Simulation summary

Within r2SCAN, of the electrons alone, at long wavelengths, hexagonal lithium strontium arsenide (LiSrAs) (space group P63/mmc) is found to have a Δn of 0.251 and an index of refraction (n) of 2.743. NaLiI2 (space group Pmc21) was studied in r2SCAN, of the electrons alone, at long wavelengths, where its Δn equals 0.012 and its index of refraction (n) equals 1.668. Within r2SCAN, of the electrons alone, at long wavelengths, tetragonal sodium hexafluorostannate(IV) (space group I4/m) is found to have a Δn of 0.023 and an index of refraction (n) of 1.308. monoclinic KBi(CO3)2 (space group C2/c) was studied in HSE06, of the electrons alone, at long wavelengths, where its Δn equals 0.233 and its index of refraction (n) equals 1.698. When As2O3 (P21/c) is measured, the size of the birefringence is 0.14 (claudetite, greatest minus least index) and the refractive index is 1.92 (claudetite, at 589 nm, anisotropic crystal). Within HSE06+D3, of the electrons alone, at long wavelengths, claudetite (diarsenic trioxide) (space group P21/c) is found to have a Δn of 0.112 and an index of refraction (n) of 1.906. monoclinic KSbTe2 (space group C2/c) was studied in r2SCAN, of the electrons alone, at long wavelengths, where its Δn equals 1.084 and its index of refraction (n) equals 2.811. Within r2SCAN, of the electrons alone, at long wavelengths, cubic PdP4S3 (space group I-43m) is found to have a Δn of 0.000 and an index of refraction (n) of 2.261. Within r2SCAN, of the electrons alone, at long wavelengths, tetradymite (Bi2Te2S) is found to have a Δn of 0.953 and an index of refraction (n) of 4.219. Experimentally, MoO3 (Pnma) has a refractive index of 2.3. Within r2SCAN, of the electrons alone, at long wavelengths, orthorhombic molybdic oxide (space group Ima2) is found to have a Δn of 0.561 and an index of refraction (n) of 2.340. Within r2SCAN, of the electrons alone, at long wavelengths, KTaB2O6 (space group Pna21) is found to have a Δn of 0.037 and an index of refraction (n) of 1.775. Na2O2 (space group Immm) was studied in r2SCAN, of the electrons alone, at long wavelengths, where its Δn equals 0.149 and its index of refraction (n) equals 1.511. Within HSE06, of the electrons alone, at long wavelengths, jeppeite (potassium hexatitanate) is found to have a Δn of 0.216 and an index of refraction (n) of 2.084. rhombohedral AgGa2O4H (space group R-3m) was studied in r2SCAN, of the electrons alone, at long wavelengths, where its Δn equals 0.082 and its index of refraction (n) equals 2.146. Within r2SCAN, of the electrons alone, at long wavelengths, orthorhombic Ta3O7F (space group Cmmm) is found to have a Δn of 0.412 and an index of refraction (n) of 2.256. LuNiAs (space group F-43m) was studied in r2SCAN, of the electrons alone, at long wavelengths, where its Δn equals 0.000 and its index of refraction (n) equals 4.050. In experiments on PbSe (Fm-3m), the refractive index is 4.65 (at 1240 nm). rock-salt PbSe (space group Fm-3m) was studied in r2SCAN, of the electrons alone, at long wavelengths, where its Δn equals 0.000 and its index of refraction (n) equals 4.193. Within r2SCAN, of the electrons alone, at long wavelengths, monoclinic SbAsO3 (space group P21/c) is found to have a Δn of 0.109 and an index of refraction (n) of 2.021. CdI2-type germanium(II) iodide was studied in r2SCAN, of the electrons alone, at long wavelengths, where its Δn equals 0.588 and its index of refraction (n) equals 2.712. Within r2SCAN, of the electrons alone, monoclinic Pb3Te2I2 (space group C2/m) is found to have a Δn of 0.749 and an index of refraction (n) of 3.286. In the lab, CdBr2 (R-3m) shows a refractive index of 2.027 (at 589 nm, middle principal value). CdCl2-type cadmium(II) bromide was studied in r2SCAN, of the electrons alone, at long wavelengths, where its Δn equals 0.172 and its index of refraction (n) equals 1.941. rhombohedral Tl3SbS3 (space group R3m) was studied in r2SCAN, of the electrons alone, at long wavelengths, where its Δn equals 0.528 and its index of refraction (n) equals 3.222. Within r2SCAN, of the electrons alone, at long wavelengths, triclinic TaWO5(ClO2) (space group P-1) is found to have a Δn of 0.168 and an index of refraction (n) of 2.169. BiHg4Se2Cl5 (space group P21/c) was studied in r2SCAN, of the electrons alone, at long wavelengths, where its Δn equals 0.243 and its index of refraction (n) equals 2.282. tetragonal thallium hexafluoroaluminate (space group I4/mmm) was studied in HSE06, of the electrons alone, at long wavelengths, where its Δn equals 0.068 and its index of refraction (n) equals 1.686. Within r2SCAN, of the electrons alone, at long wavelengths, trigonal CsHf2Se3F3 (space group P-3) is found to have a Δn of 0.924 and an index of refraction (n) of 2.372. LiMgSb (space group Pnma) was studied in r2SCAN, of the electrons alone, at long wavelengths, where its Δn equals 0.047 and its index of refraction (n) equals 3.060. Within r2SCAN, of the electrons alone, at long wavelengths, monoclinic CsBi2ClF6 (space group C2/m) is found to have a Δn of 0.113 and an index of refraction (n) of 1.775. CsSnCl3 (space group R3m) was studied in r2SCAN, of the electrons alone, at long wavelengths, where its Δn equals 0.061 and its index of refraction (n) equals 2.124. BiAlO3 (space group Cmcm) was studied in HSE06, of the electrons alone, at long wavelengths, where its Δn equals 0.304 and its index of refraction (n) equals 2.280. Na2SrSnSe4 (space group Fmm2) was studied in r2SCAN, of the electrons alone, at long wavelengths, where its Δn equals 0.015 and its index of refraction (n) equals 2.360. Within r2SCAN, of the electrons alone, at long wavelengths, monoclinic potassium sodium gold phosphide (K3NaAu2P2) (space group Pm) is found to have a Δn of 0.922 and an index of refraction (n) of 2.653. triclinic SrS5O16 (space group P1) was studied in r2SCAN, of the electrons alone, at long wavelengths, where its Δn equals 0.080 and its index of refraction (n) equals 1.532.